Calculations on MgSc2Fe (space group P4/mmm) ((001)-plane biaxial strain: +2%, cell clamped out of plane) with AM05 yield a density of electronic states g(E) within roughly 0.2 eV on either side of the Fermi level of 0.501 states/eV per atom, an energy relative to the unstrained structure of 8.683 meV atom⁻¹ and a half-trace of the in-plane stress tensor (compression negative) of 3.604 GPa.

Calculations on YZnGa2 (space group P4/nmm) (in the YZnSn2 lattice) with r²SCAN yield a calculated electronic band gap of 0.00 eV.